First-principles data

ErTiGe (P4/nmm, no. 129) by r2SCAN+SOC => calculated band gap Eg 0.0 eV
Pd2Sn (10-10) (P-62m, no. 189), thickness t = 19.2 Å by DFT-HSE06 => calculated band gap Eg 0.0 eV [experiment: bulk Pd2Sn (C37, Pnma): band gap = 0 eV (a metal, no gap)]
MgRuGa, slab model of the (100) surface, thickness: approx. 10 Å, indexing: ordered cell, substitution: In for outermost Ga by DFT-r2SCAN => calculated band gap Eg 0.0 eV
hcp Al (P63/mmc), (10-11) surface, 19.6 Å film by rev-vdW-DF2 => calculated band gap Eg 0.0 eV [experiment: bulk Al (Fm-3m): band gap = 0 eV (a metal, no gap)]
LaPdZnGa2 (100) (I-4m2, no. 119), thickness t = 6.5 Å by HSE12s => calculated band gap Eg 0.0 eV
SrMg2PtGa (100) (I4mm, no. 107), thickness t = 6.6 Å by r2SCAN+SOC => calculated band gap Eg 0.0 eV
NbNi3 (P63/mmc), (0001) surface, 8.5 Å film by HSE03 => calculated band gap Eg 0.0 eV
Ba2HfO4 (I4/mmm), (001) surface, 6.7 Å film by PBE0@PBE => calculated band gap Eg 4.6 eV
BaAl2Sn2 (P4/nmm, no. 129) by DFT-PBEsol => calculated band gap Eg 0.0 eV
SrLaAu3 (001) (Cmcm, no. 63), thickness t = 6.9 Å by DFT-PBEsol => calculated band gap Eg 0.0 eV
Ba3SrRh4Co4Sn8 (I4mm) by DFT-HSE06 => calculated band gap Eg 0.0 eV
NiSn6Bi (110) (C2/m, no. 12), thickness t = 17.1 Å by DFT-r2SCAN => calculated band gap Eg 0.0 eV